Simulation summary

SnSr2S3 (C2/c, no. 15) by TASK => electron band mass 0.40 m_0
W2TiS2Se4 (P3m1, no. 156) by rev-vdW-DF2 => formation energy from the elements -0.80 eV/atom
InAl2PtSr3Ge2 (Amm2, no. 38) by DFT (PBEsol) => formation energy from the elements -0.62 eV/atom
ZnAg2Ba2O2S2 (I4/mmm, no. 139) by r2SCAN+D3(BJ) => static k value 19.3
InScSe2 (C2/m) by PET-MAD-S 1.6 (machine-learned potential) => bulk modulus B 38 GPa
Al4Co5Fe (P4/mmm, no. 123), at 20 GPa by mBEEF => DOS within ~0.2 eV of EF 0.240 states/eV per atom, spin polarization P close to the Fermi level 54.03 %, highest spin magnetic moment among all atomic sites 2.915 μB
La2RhPdB2N2 (P-4m2) by BLYP => formation energy from the elements -1.06 eV/atom
HgCd2Se3 (Imm2, no. 44) by r2SCAN meta-GGA => volume per atom 29.2 A^3/atom
CoPtO4 (I41md), spins ferromagnetic by rMS-RPBEl => DOS within ~0.4 eV of EF 0.495 states/eV per atom, spin polarization P close to the Fermi level -33.63 %, highest spin magnetic moment among all atomic sites 0.237 μB
NiIn2Co5 (R3m, no. 160), +1% (10-10) biaxial strain by HSE06 hybrid DFT => DOS within ~0.2 eV of EF 0.244 states/eV per atom, spin polarization P close to the Fermi level -19.88 %, highest spin magnetic moment among all atomic sites 2.343 μB
MgAl2SnO6 (P-3m1), at 1.5 GPa by rev-vdW-DF2 => volume per atom 11.1 A^3/atom
SnNi2Cu (P4/mmm, no. 123) by RPA@r2SCAN (remark: doubtful: it includes the strain energy of another functional's geometry) => formation energy from the elements -0.15 eV/atom
WVSTe3 (P3m1), on the lattice of WMoSTe3 by HSE06 hybrid DFT => calculated band gap 0.00 eV
Pd4Pt3Fe8Mn (P4mm, no. 99) by TM => magnetic moment per atom 1.79 μB/atom
Ni2PtCo3Fe2 (Pmm2, no. 25) by r2SCAN meta-GGA => bulk modulus B 210 GPa
CdPb3Se2Te2 (R-3m, no. 166), +0.75% (11-20) biaxial strain by GFN1-xTB (tight binding) => volume per atom 27.9 A^3/atom
VZrS3Se (Pm, no. 6), [010] axis strained uniaxially by +1.5% by HSE06 hybrid DFT (remark: doubtful) => calculated band gap 0.29 eV
SrEuPd2As2 (Imm2) by r2SCAN meta-GGA => formation energy from the elements -1.13 eV/atom
W3Ge (Pm-3n, no. 223) by DFT (PBEsol) => DOS within ~0.2 eV of EF 0.464 states/eV per atom, shear modulus (VRH average) 131.9 GPa, Hill Young's modulus EH 342.7 GPa, elastic stiffness c11 517.0 GPa, elastic stiffness c12 167.6 GPa, elastic stiffness c44 109.2 GPa
CdPbS2 (I-42d, no. 122) by r2SCANh => calculated Eg (direct) 2.593 eV
Zn2Mg2TeS3 (Cm, no. 8) by GLLB-SC => calculated band gap 2.72 eV
Cd2BeTe3 (Cmc2_1, no. 36) by PET-OMAD-S+D3(BJ) (machine-learned potential) => formation energy from the elements -0.27 eV/atom
MnMgSi (P4/nmm, no. 129), [001] axis strained uniaxially by -1.2% by DFT (PBEsol) => mean ε_trans 0.293 %
Au7Pt3 (Amm2, no. 38) by DFT (PBEsol) => DOS within ~0.2 eV of EF 0.489 states/eV per atom